Calculations on Sc4ZrHg (P4/mmm) with DFT-PBEsol yield a formation energy of -0.2 eV atom⁻¹.

With PET-OMat-S+D3(BJ) (machine-learned potential), we obtain for ZrSn2S2Se4 (Cm) a formation energy of -0.7 eV atom⁻¹.

Calculations on MgPb2SnS4 (C2/m) with TM (remark: doubtful: it includes the strain energy of another functional's geometry) yield a formation energy of -0.8 eV atom⁻¹.

Calculations on Sr2Co2GeSi (P4mm) with DFT (r2SCAN) yield a formation energy of -0.4 eV atom⁻¹.

Calculations on FeWS2Se2 (C2/m) with DFT (LDA) (remark: doubtful: it includes the strain energy of another functional's geometry) yield a formation energy of -0.4 eV atom⁻¹.

With DFT-PBEsol, we obtain for c-zirconia a formation energy of -3.5 eV atom⁻¹. Experimentally, ZrO2 (phase not stated) has a formation enthalpy of -1100 kJ/mol (298 K).

With WC, we obtain for BaAg2SiS3Se (P1) (remark: doubtful: it includes the strain energy of another functional's geometry) a formation energy of -0.9 eV atom⁻¹.

Calculations on Sn3Pb3C4Ge2 (Pmm2) with DFT-PBEsol yield a formation energy of 0.9 eV atom⁻¹.

Calculations on AgNi3Al4 (P4/mmm) with rMS-RPBEl yield a formation energy of -0.5 eV atom⁻¹.

Calculations on Ba2YFe3O8 (P4/mmm) with DFT-PBEsol yield a formation energy of -2.2 eV atom⁻¹.

Calculations on pyrite-type PbO2 (Pa-3) with DFT (LDA) yield a formation energy of -1.1 eV atom⁻¹. As measured, PbO2 (tetragonal, P42/mnm) has a formation enthalpy of -277 kJ/mol, or -0.957 eV/atom.

Calculations on P4Te3 (R-3m) with PET-MAD-S 1.6 (machine-learned potential) (remark: doubtful: it includes the strain energy of another functional's geometry) yield a formation energy of 0.2 eV atom⁻¹.

Calculations on Al4GeO4 (Cmc2_1) with SevenNet-l3i5 (machine-learned potential) yield a formation energy of -2.1 eV atom⁻¹.

With DFT (r2SCAN), we obtain for V4N3 (R-3m) a formation energy of -1.1 eV atom⁻¹.

With mBEEF, we obtain for InRhF6 (R-3) a formation energy of -2.3 eV atom⁻¹.

Calculations on Ti4CrFe3 (P4/mmm) with RPA@r2SCAN (remark: doubtful: it includes the strain energy of another functional's geometry) yield a formation energy of -0.2 eV atom⁻¹.

With DFT (r2SCAN), we obtain for Pd4NiCuSn2 (Pmmm) a formation energy of -0.3 eV atom⁻¹.

With MS-PBEl, we obtain for Hf3TaS5Te3 (P3m1) (remark: doubtful: it includes the strain energy of another functional's geometry) a formation energy of -1.1 eV atom⁻¹.

Calculations on Hf2ZrGe2 (P4/mbm) with PET-OMat-S (machine-learned potential) yield a formation energy of -0.7 eV atom⁻¹.

With optB88-vdW, we obtain for CuAgSb2O4 (Pmn2_1) (remark: doubtful: it includes the strain energy of another functional's geometry) a formation energy of -0.9 eV atom⁻¹.

Calculations on TiMn4Mo5 (P4/mmm) with DFT-PBEsol yield a formation energy of 0.1 eV atom⁻¹.

Calculations on ZrSn3TeS7 (Pm) with HSE06+D3(BJ) (remark: doubtful: it includes the strain energy of another functional's geometry) yield a formation energy of -0.8 eV atom⁻¹.

Calculations on Ag2ZnAlTe4 (Ama2) with OFR2 (remark: doubtful: it includes the strain energy of another functional's geometry) yield a formation energy of -0.3 eV atom⁻¹.

With hybrid DFT (HSE06), we obtain for Ti7Co (Pm-3) (remark: doubtful: it includes the strain energy of another functional's geometry) a formation energy of 0.2 eV atom⁻¹.

With PET-OMAD-S+D3(BJ) (machine-learned potential), we obtain for C14H24Pb2 (C2/m) a formation energy of 0.1 eV atom⁻¹.

With PET-OMat-S (machine-learned potential), we obtain for VNi3AlGa (P4mm) a formation energy of -0.4 eV atom⁻¹.

With SevenNet-0 (machine-learned potential), we obtain for Fe9Co2Ni (P4/mmm) a formation energy of -0.1 eV atom⁻¹.

With DFT (r2SCAN), we obtain for TiRuSi (Pnma) a formation energy of -0.9 eV atom⁻¹.

Calculations on Bi3AsTe6 (R3m) with DFT (LDA) (remark: doubtful: it includes the strain energy of another functional's geometry) yield a formation energy of -0.1 eV atom⁻¹.

With DFT-PBEsol, we obtain for KAgGe2H6 (Pm) a formation energy of 0.1 eV atom⁻¹.

With rSCAN, we obtain for Mg4PbP2As2 (P4/mmm) a formation energy of -0.4 eV atom⁻¹.

Calculations on Ba2TiOS3 (Immm) with SevenNet-0+D3(BJ) (machine-learned potential) yield a formation energy of -2.3 eV atom⁻¹.